Calculated properties

crystal & system & method & remark & result \\
\hline
amorphous SiC:H dielectric whose H atomic fraction is 42% (represented by Si$_{40}$C$_{44}$H$_{60}$) & reaction Si-H + HCl → Si-Cl + H2 of one molecule with one Si-H bond, at one 1.49 Å bond picked for a low transition state, with the attacked Si bonded to 1 H and 3 C, and the leaving H to 1 Si & r2SCAN+rVV10 & the glass is a bond-switching model & ZPE correction to the energy of the unreacted molecule next to the bond (relative to the free gas and bare glass) 0.05 eV; ZPE correction to the barrier measured from the separated reactants (free gas and empty glass) 0.00 eV; ZPE correction to the reaction energy (relative to the free gas and the empty glass, by-product removed to the gas phase) -0.10 eV \\
organosilicate glass (SiCOH) with CH2 as a quarter of its bridges (modelled as Si32C16O48H32) & reaction Si-O + HBr → Si-Br + H-O of one molecule with one Si-O bond, at one 1.62 Å bond picked as typical, with the attacked Si bonded to 4 O, and the leaving O to 2 Si at an angle of 136° to the bond & r2SCAN+rVV10 & the glass is a bond-switching model & ZPE correction to the energy of the unreacted molecule next to the bond (relative to the free gas and bare glass) 0.07 eV \\
borophosphosilicate glass with three B and two P to 14 Si (modelled as Si28B6P4O75) & reaction B-O + HF → B-F + H-O of one molecule with one B-O bond, at one 1.35 Å bond picked as typical, with the attacked B bonded to 3 O, and the leaving O to 1 B and 1 Si at an angle of 142° to the bond & r2SCAN+rVV10 & the glass is a bond-switching model & ZPE correction to the energy of the unreacted molecule next to the bond (relative to the free gas and bare glass) 0.07 eV; ΔZPE of reaction (vs. free molecule + bare glass) 0.09 eV \\
InGaZnO$_4$ (amorphous) & reaction Ga-O + H2 → Ga-H + H-O of one molecule with one Ga-O bond, at one 2.11 Å bond picked as typical, with the attacked Ga bonded to 5 O, and the leaving O to 1 Zn, 2 In and 1 Ga at angles of 98°, 110° and 139° to the bond & r2SCAN+rVV10 & a learned potential made the glass & ZPE correction to the energy of the unreacted molecule next to the bond (relative to the free gas and bare glass) 0.13 eV \\
Si$_{22}$C$_{22}$O$_{33}$H$_{66}$ model of organosilicate glass (SiCOH) with a methyl-to-silicon ratio of 1 & reaction Si-CH3 + HF → Si-F + CH4 of one molecule with one Si-CH3 bond, at one 1.86 Å bond picked for a low transition state, with the attacked Si bonded to 2 O and 2 C, and the leaving C to 3 H and 1 Si at angles of 110°, 111° and 112° to the bond & r2SCAN+rVV10 & the glass is a bond-switching model & ZPE correction to the energy of the unreacted molecule next to the bond (relative to the free gas and bare glass) 0.07 eV; ZPE correction to the barrier measured from the separated reactants (free gas and empty glass) -0.02 eV; ZPE correction to the reaction energy (relative to the free gas and the empty glass, by-product removed to the gas phase) 0.04 eV \\
Hf$_2$Si$_2$O$_5$N$_2$ (amorphous) & reaction Si-O + H2O → Si-OH + H-O of one molecule with one Si-O bond, at one 1.7 Å bond picked as typical, with the attacked Si bonded to 3 O and 1 N, and the leaving O to 2 Si and 1 Hf at angles of 121° and 127° to the bond & r2SCAN+rVV10 & a learned potential made the glass; other bonds change too & ZPE correction to the energy of the unreacted molecule next to the bond (relative to the free gas and bare glass) 0.14 eV; ZPE correction to the barrier measured from the separated reactants (free gas and empty glass) 0.03 eV; ΔZPE of reaction (vs. free molecule + bare glass) 0.13 eV \\
amorphous SiOCN containing 11 atomic percent hydrogen (modeled as Si$_{40}$O$_{40}$N$_{18}$C$_{10}$H$_{14}$) & reaction Si-N + H2 → Si-H + H-N of one molecule with one Si-N bond, at one 1.73 Å bond picked for a low transition state, with the attacked Si bonded to 2 O, 1 N and 1 C, and the leaving N to 3 Si at angles of 107° and 135° to the bond & r2SCAN+rVV10 & the glass is a bond-switching model & ZPE correction to the energy of the unreacted molecule next to the bond (relative to the free gas and bare glass) 0.04 eV \\
silicon-rich amorphous SiN:H containing 13 at.% hydrogen (modeled as Si$_{52}$N$_{56}$H$_{16}$) & reaction Si-N + NH3 → Si-NH2 + H-N of one molecule with one Si-N bond, at one 1.83 Å bond picked for a low product, with the attacked Si bonded to 3 N and 1 Si, and the leaving N to 3 Si at angles of 114° and 125° to the bond & r2SCAN+rVV10 & the glass is a bond-switching model & ZPE correction to the energy of the unreacted molecule next to the bond (relative to the free gas and bare glass) 0.16 eV; ZPE correction to the barrier measured from the separated reactants (free gas and empty glass) 0.06 eV; ΔZPE of reaction (vs. free molecule + bare glass) 0.11 eV \\
Si$_{27}$C$_{18}$O$_{45}$H$_{54}$ supercell representing low-k OSG (SiCOH) with 2 terminal methyls per 3 Si & reaction Si-CH3 + HBr → Si-Br + CH4 of one molecule with one Si-CH3 bond, at one 1.83 Å bond picked for a low transition state, with the attacked Si bonded to 3 O and 1 C, and the leaving C to 3 H and 1 Si at angles of 110°, 110° and 113° to the bond & r2SCAN+rVV10 & the glass is a bond-switching model & ZPE correction to the energy of the unreacted molecule next to the bond (relative to the free gas and bare glass) 0.06 eV; ZPE correction to the barrier measured from the separated reactants (free gas and empty glass) 0.10 eV; ZPE correction to the reaction energy (relative to the free gas and the empty glass, by-product removed to the gas phase) 0.07 eV \\